DFT-r2SCAN gives the (100) surface of WRh [P4/mmm] a surface formation energy of 3.2 J/m². r²SCAN+rVV10 predicts that a (0 0 1)-oriented surface of Pb7Bi4Se13 (lead bismuth selenide) [C2/m] has a surface formation energy of 0.3 J/m². r²SCAN+rVV10 gives a (11-21)-oriented surface of AlGaSi2As2 [P3m1] (remark: may be polar) a surface formation energy of 1.2 J/m². r²SCAN+rVV10 predicts that the (111) surface of L12 ZrIr3 [Pm-3m] has a surface formation energy of 3.0 J/m². DFT-r2SCAN predicts that the (100) surface of MgSc3N4 [Pm-3m] has a surface formation energy of 1.2 J/m². r²SCAN+rVV10 gives a (4 1 1)-oriented surface of ordered Cs2Te1.5S1.5 [P21/m] a surface formation energy of 0.3 J/m². r²SCAN+rVV10 predicts that a (1 0 1)-oriented surface of CuAg3Si2Te6 [P1] (remark: may be polar) has a surface formation energy of 0.4 J/m². DFT-r2SCAN gives the (210) surface of Ta3Os [Pm-3n] a surface formation energy of 3.2 J/m². DFT-r2SCAN predicts that a (0 1 0)-oriented surface of intermetallic V2Mn5Co2Al3 [Immm] has a surface formation energy of 2.1 J/m². DFT-r2SCAN gives a (1 0 3)-oriented surface of AlGaZnSiN4 [I-4] (remark: may be polar) a surface formation energy of 2.9 J/m². DFT-r2SCAN predicts that the (201) surface of HfTa6TeO20 [P-4m2] (remark: may be polar) has a surface formation energy of 1.3 J/m². r²SCAN+rVV10 gives a (1 3 0)-oriented surface of intermetallic Cs4HgCdSn2 [C2/m] a surface formation energy of 0.3 J/m². DFT-r2SCAN gives the (510) surface of ScZr4Os5 [C2/m] a surface formation energy of 2.7 J/m². r²SCAN+rVV10 predicts that the (110) surface of Cs4AgCdSnSb [Cm] has a surface formation energy of 0.3 J/m². r²SCAN+U gives a (10-14)-oriented surface of CoCrB2O6 [R-3] a surface formation energy of 1.1 J/m². r²SCAN+rVV10 gives the (131) surface of Ta2W3Ge2Si8 [C2] a surface formation energy of 1.9 J/m². DFT-r2SCAN gives the (11-21) surface of Y3Si5 [P-62m] a surface formation energy of 1.0 J/m². DFT-PBEsol predicts that a (1 1 1)-oriented surface of Ta4O (tantalum oxide) [I4/mmm] has a surface formation energy of 2.2 J/m². r²SCAN+rVV10 gives the (0001) surface of CsKZn2As2 [P-3m1] a surface formation energy of 0.5 J/m². DFT-r2SCAN predicts that a (1 0 -3)-oriented surface of Mn2FeC (manganese iron carbide) [P21/c] has a surface formation energy of 1.8 J/m². DFT-r2SCAN gives the (110) surface of ZnBeO2 [I-42d] a surface formation energy of 1.3 J/m². r²SCAN+U gives a (1 0 0)-oriented surface of Mo2O3 (molybdenum oxide) [Pbcn] a surface formation energy of 1.5 J/m². DFT-r2SCAN predicts that the (121) surface of GdMnNi2Cu2 [Imm2] has a surface formation energy of 1.6 J/m². DFT-r2SCAN gives the (11-2) surface of BaSeF [C2/m] (remark: perhaps lowered by a distortion) a surface formation energy of 0.2 J/m². DFT-r2SCAN predicts that a (2 1 0)-oriented surface of intermetallic ZrNb8 [I4/mmm] has a surface formation energy of 2.1 J/m². DFT-r2SCAN gives a (1 0 0)-oriented surface of Be5CO5 [Cm] (remark: may be polar) a surface formation energy of 1.0 J/m². DFT-r2SCAN gives a (1 0 1)-oriented surface of intermetallic LiInSn2 [P4/mmm] a surface formation energy of 0.4 J/m². DFT-r2SCAN gives a (1 1 0)-oriented surface of Zn2GeSiSb4 [I-4] a surface formation energy of 0.6 J/m². DFT-r2SCAN predicts that a (1 0 3)-oriented surface of ScMgNaTeSe2 [Imm2] has a surface formation energy of 0.3 J/m². r²SCAN+rVV10 predicts that a (0 0 1)-oriented surface of Ta9As (tantalum arsenide) [P4/nmm] has a surface formation energy of 0.5 J/m². DFT-r2SCAN predicts that a (0001)-oriented surface of BaAlGe (barium aluminum germanide) [P63/mmc] has a surface formation energy of 0.8 J/m². DFT-r2SCAN predicts that a (0 0 1)-oriented surface of ordered Ga0.5Al0.5F3 [C2/m] has a surface formation energy of 1.0 J/m².